compound & space group & functional & result \\
\hline
RuGdCa2O6 & Pc & r2SCAN meta-GGA & b-axis electron effective mass 1.3 m0; m_e*[100] 2.4 m0 \\
BiNdBa2O6 & C2/m & r2SCAN meta-GGA & electron effective mass m* along a direction tilted 13° from the reciprocal axis a* 0.43 m0; b-axis electron effective mass 0.44 m0; effective mass m_n* for electrons 13° away from the c axis 0.45 m0 \\
KUB2O6 & R-3 & r²SCAN+U & electron eff. mass (ab plane) 1.2 m0; electron effective mass along the c axis 6.1 m0 \\
NpY2K2Se6 & C2/m & r²SCAN+rVV10 & b-axis electron effective mass 2.3 m0; m_e*[100] 5.7 m0 \\